Computed values

r2SCAN+rVV10 run on free-standing (001)-oriented anatase TiO₂ film (I41/amd, 6 cation layers thick), 2×2 cell, with 1 × (3 O replaced by 2 N) on each face per 57 Å² cell (remark: not checked against measurements) finished: mean bond length of N bound to 3 cations (inside the film) = 1.89 Å, mean Bader charge of N bound to 3 cations (inside the film) = -1.30 e, mean bond length of N bound to 4 cations (inside the film) = 2.06 Å, mean Bader charge of N bound to 4 cations (inside the film) = -1.42 e
HISS run on interstitial H in amorphous In-Ga-Zn oxide (In:Ga:Zn = 3:2:1), 174-atom sample no. 8 (remark: a learned potential made the glass; not checked against measurements) finished: E_c − E(+1/-1) between the ground-state sites of the two charge states (q = -1: hydride only) = -0.30 eV, E_C − ε(+1/-1) with each charge state at its lowest-energy site = -0.13 eV
r²SCAN run on amorphous In-Ga-Zn oxide (In:Ga:Zn = 1:4:1), O atom (bonded to 1 In, 1 Ga and 1 Zn; 3.74 Å from the defect) at interstitial H (charge -1; as H on metal; nearest metals Ga at 1.6 Å, Ga at 1.7 Å, Ga at 2.9 Å, Ga at 3.1 Å and Ga at 3.2 Å) (remark: such values missed their lab check; a learned potential made the glass; usually not the lowest form at this charge; the sign means little, as η is near 1) finished: NQCC C_Q for ¹⁷O = 4.92 MHz, EFG asymmetry parameter η = 0.99
transition-state theory on optB88-vdW//r2SCAN+rVV10 run on amorphous SiO2 with 4.1 Si-CH3 per nm², (cyclopentadienyl)tris(dimethylamido)hafnium adsorbed, 1.45 nm² cell (remark: not checked against measurements; one patch of a glass that a learned potential made; the slab may have a lower form) finished: activation energy for molecular desorption from the Arrhenius equation at 250 °C = 0.94 eV, decadic logarithm of the molecular desorption rate constant in s⁻¹ at 150 °C = 7.5, decadic logarithm of the molecular desorption rate constant in s⁻¹ at 250 °C = 9.6, decadic logarithm of the molecular desorption rate constant in s⁻¹ at 350 °C = 11.1, decadic logarithm of the molecular desorption rate constant in s⁻¹ at 450 °C = 12.1
HSE06 run on zinc-blende GaP (F-43m), vacancy of Ga next to a vacancy of P, charge -3, spin 1/2, about Cs symmetry, nucleus: P with 4 Ga at 2.36 to 2.37 Å, 6.03 Å from the atom with the most spin, mean of 2 alike finished: net spin within the atom's Voronoi cell = 0.016 electrons, s-projected spin magnetization within the atom's PAW sphere = 0.003 electrons, p-orbital spin population in the atom's PAW sphere = 0.007 electrons
rev-vdW-DF2//r2SCAN+rVV10 run on clean Mo(110) surface, reaction MoCp2H2 → MoH(C5H5)2* + H* (MoCp2H2 = bis(cyclopentadienyl)dihydridomolybdenum), 1.12 nm² periodic slab model (remark: r2SCAN+rVV10 missed its lab check on barriers; a lower path may exist; the adsorbed molecule has a nearly broken bond; the saddle may be that of another motion) finished: E_a from the adsorbed state = 0.31 eV
r²SCAN run on amorphous Ga-Zn oxide (Ga:Zn = 1:1), O atom (bonded to 2 Ga and 2 Zn; to 2 Ga and 1 Zn without the defect; 2.77 Å from the defect) at interstitial H (charge -1; as a hydroxyl; nearest metals Ga at 2.4 Å, Zn at 2.4 Å, Ga at 2.7 Å, Ga at 2.8 Å and Ga at 2.8 Å) (remark: not checked against measurements; a learned potential made the glass; metals trap two of the electrons, and in HSE06 such forms are almost never as stable as charge +1; includes a lasting rearrangement of the glass; without the cell's charged background, about 0.2 eV higher per unit of positive charge; with the core hole its sign may differ) finished: initial-state O 1s binding energy relative to the average for oxygen in the defect-free film = 0.17 eV, initial-state O 1s core-level shift (CLS) from the same atom's binding energy in the pristine structure = 0.07 eV
r²SCAN run on amorphous InGaZnO₄ quenched at 270 K/ps, O atom (of a hydroxyl; neighbours Zn at 1.96 Å (which has 4 O), Zn at 1.99 Å (4 O), Zn at 2.16 Å (5 O); H at 0.990 Å; 0.99 Å from the defect) at an O vacancy holding two H (charge +2; as one H on metal and a hydroxyl; the missing O was bonded to 2 Ga and 1 Zn; nearest metals Ga at 1.8 Å, Zn at 1.9 Å, Ga at 2.4 Å, In at 2.8 Å and Zn at 3.6 Å) (remark: such values missed their lab check; a learned potential made the glass; includes a lasting rearrangement of the glass) finished: NQCC C_Q for ¹⁷O = -4.51 MHz, EFG asymmetry parameter η = 0.42
RPBE//rev-vdW-DF2 run on the reaction SiHF3* → SiHF2* + F* on Si-terminated tetragonal MoSi2(112) finished: activation barrier relative to the adsorbed reactant = 1.06 eV, transition-state energy referenced to the vapor-phase reactant = 1.15 eV
scalar-relativistic PBE0 run on isolated neutral Cr–Cu diatomic system, pair energy minus the sum of the isolated-atom energies, lowest state found (remark: not checked against measurements) finished: pair interaction energy at an interatomic distance of 2 Å = -0.531 eV, pair interaction energy at an interatomic distance of 2.2 Å = -1.154 eV
RPBE//rev-vdW-DF2 run on step in which adsorbed NH₂ and adsorbed O react to give adsorbed NH and adsorbed OH on Rh(211) (remark: not checked against measurements) finished: surface reaction energy ΔE, each adsorbate in its own cell = 0.21 eV
r2SCAN+rVV10 run on clean W(110) surface, reaction imidazole → N2C3H3* + H* (by N-H scission), 1.13 nm² periodic slab model (remark: not checked against measurements) finished: energy of the adsorbed products relative to the separated reactants, with surface annealing = -3.25 eV
r2SCAN on r2SCAN+rVV10 geometries run on bare Si(100), with buckled dimers (p(2×2)), C atom (bonded to O and 2 C, and to Si of the surface) of intact adsorbed acetone, coverage 0.85 per nm² finished: C Bader charge (ground state) = -0.07 e, Q_Bader of C (final state, incl. core-hole charge) = -0.83 e, gain in QTAIM electron population of the adsorbate due to the core hole (exaggerates the charge transfer) = 0.41
binary-encounter-Bethe (BEB) theory on Hartree-Fock orbitals with an ωB97M-V threshold run on gaseous VMe2, name: dimethylvanadium (remark: not checked against measurements; Hartree-Fock's electronic state may differ from DFT's) finished: peak value of the total electron ionisation cross-section Q_ion = 10.6 Å², electron energy at the peak of the ionisation cross section = 71 eV
rev-vdW-DF2 run on bond-breaking step that turns adsorbed C₂H₆ into adsorbed C₂H₅ plus hydrogen adatom on Si/Ti-terminated Ti₅Si₃(0001) (remark: the program warned about an electronic state) finished: C-H separation at the saddle point for the dissociating bond = 1.47 angstrom, imaginary frequency of the transition state (magnitude, rigid slab) = 914 cm-1, net charge on the adsorbate at the saddle point (Bader partitioning) = -0.61 e, ZPE difference between transition state and initial state = -0.14 eV
r²SCAN run on polar orthorhombic (Pca21) HfO2 with Y on 3.12% of the cation sites and Ta on 3.12% of the cation sites, stress-free, one quasi-random Hf30YTaO64 cell, uniform polarization reversal through the tetragonal structure (remark: not checked against measurements) finished: polarisation switching barrier = 76.4 meV per formula unit, end-point energy difference of the switching path (final minus initial) at fixed dopant arrangement = -1.6 meV per formula unit, spontaneous polarisation along c, taken as half the switched charge = 51.7 μC cm⁻²